Crystal & Space group & Case & Theory & Remark & Result \\
\hline
Al & Fm-3m & free-standing 2.99 nm thick (100) film, 15 atomic layers & PBEsol on rescaled r²SCAN geometries & this method missed its lab check on elements' work functions & electron work function 4.31 eV \\
Hf on Mo(100) in pseudomorphic registry & - & 1 monolayer & r²SCAN+rVV10 & the slab's magnetism may be an artefact & E_vac − EF 3.95 eV; minimum first-layer–substrate Mo distance 2.79 Å; Bader charge q per atom, first atomic layer 0.70 e; magnitude of the Hirshfeld spin moment per top-layer atom 0.17 μ_B; εd − EF (top layer) 1.49 eV \\
Co & P63/mmc & free-standing 1.27 nm diameter [2-1-10] nanowire, 30 atoms per repeat & PBEsol & this method missed its lab check on elements' work functions & electron work function 4.74 eV \\
single Sn atom on S-deficient freestanding monolayer 1T-TiS2, with a closest pair of S atoms removed from the top and bottom surfaces & - & where it lands, in a periodic sheet of 46 atoms & r²SCAN+rVV10 & - & work function on the side with the atom 5.48 eV \\
an adlayer of Cp on Rh(211) & - & 1.78 nm² cell & rev-vdW-DF2 & - & Φ at 0.6 adsorbates per nm² 4.74 eV; mean Bader partial charge summed over each adsorbate, at 0.6 adsorbates per square nanometer -0.13 e; Φ at 1.1 adsorbates per nm² 4.41 eV; mean Bader partial charge summed over each adsorbate, at 1.1 adsorbates per square nanometer -0.16 e; Φ at 1.7 adsorbates per nm² 4.18 eV; mean Bader partial charge summed over each adsorbate, at 1.7 adsorbates per square nanometer -0.20 e \\
C-covered Ru(0001) surface (atomic C adlayer) & - & 1.02 nm² cell & rev-vdW-DF2 & - & Φ at 7.9 adsorbates per nm² 5.97 eV; mean Bader partial charge summed over each adsorbate, at 7.9 adsorbates per square nanometer -0.52 e; Φ at 9.8 adsorbates per nm² 5.98 eV; mean Bader partial charge summed over each adsorbate, at 9.8 adsorbates per square nanometer -0.47 e; Φ at 11.8 adsorbates per nm² 5.95 eV; mean Bader partial charge summed over each adsorbate, at 11.8 adsorbates per square nanometer -0.43 e \\
H-covered TaSi2(10-12) surface with Si termination (atomic H adlayer) & - & 1.53 nm² cell & rev-vdW-DF2 & - & Φ at 0.7 adsorbates per nm² 4.87 eV; mean Bader partial charge summed over each adsorbate, at 0.7 adsorbates per square nanometer -0.58 e; Φ at 2.0 adsorbates per nm² 4.69 eV; mean Bader partial charge summed over each adsorbate, at 2.0 adsorbates per square nanometer -0.58 e; Φ at 3.9 adsorbates per nm² 4.48 eV; mean Bader partial charge summed over each adsorbate, at 3.9 adsorbates per square nanometer -0.59 e \\
surface-bound SiH3 on the mixed Co/Si-terminated (110) plane of CoSi2 & - & 1.21 nm² cell & rev-vdW-DF2 & - & Φ at 0.8 adsorbates per nm² 4.92 eV; mean Bader partial charge summed over each adsorbate, at 0.8 adsorbates per square nanometer 0.01 e; Φ at 2.5 adsorbates per nm² 4.67 eV; mean Bader partial charge summed over each adsorbate, at 2.5 adsorbates per square nanometer 0.00 e; Φ at 3.3 adsorbates per nm² 4.58 eV; mean Bader partial charge summed over each adsorbate, at 3.3 adsorbates per square nanometer 0.00 e \\
Nb & Im-3m & free-standing 0.57 nm diameter [111] nanowire, 4 atoms per repeat & r2SCAN & this method missed its lab check on elements' work functions; magnetic here, unlike the bulk, perhaps spuriously & electron work function 3.72 eV \\
Mo3Si & Pm-3n & free-standing 0.43 nm thick (110) film, 5 atomic layers, both faces Si-terminated & RPBE on rescaled r²SCAN geometries & this method missed its lab check on elements' work functions & electron work function 4.45 eV \\
adlayer of PF3 on the Si-terminated (111) surface of NiSi2 & - & 1.15 nm² cell & rev-vdW-DF2 & - & Φ at 1.7 adsorbates per nm² 4.33 eV; mean Bader partial charge summed over each adsorbate, at 1.7 adsorbates per square nanometer -0.14 e; Φ at 2.6 adsorbates per nm² 4.23 eV; mean Bader partial charge summed over each adsorbate, at 2.6 adsorbates per square nanometer -0.15 e \\
Zn on W(110) in pseudomorphic registry & - & 3 monolayers & r²SCAN+rVV10 & - & E_vac − EF 4.56 eV; minimum first-layer–substrate W distance 2.69 Å; Bader charge q per atom, first atomic layer -0.05 e; magnitude of the Hirshfeld spin moment per top-layer atom 0.00 μ_B \\